r2SCAN meta-GGA gives Mg on In's site next to N on P's site in zinc-blende InP (F-43m) (charge -1) (remark: such values missed their lab check, which had only other elements; one k-point can split like atoms by about 0.3 eV) an initial-state contribution to the In 3d XPS binding-energy shift from the pristine crystal, averaged over 3 atoms 2.8 Å from the defect centre of -0.03 eV, an initial-state contribution to the P 2p XPS binding-energy shift from the pristine crystal, averaged over 3 atoms 3.2 Å from the defect centre of -0.65 eV, an initial-state contribution to the P 2p XPS binding-energy shift from the pristine crystal, averaged over 6 atoms 4.2 Å from the defect centre of -0.23 eV, an initial-state contribution to the In 3d XPS binding-energy shift from the pristine crystal, averaged over 5 atoms 4.4 Å from the defect centre of -0.33 eV and an initial-state contribution to the P 2p XPS binding-energy shift from the pristine crystal, averaged over 2 atoms 5.0 Å from the defect centre of -0.18 eV.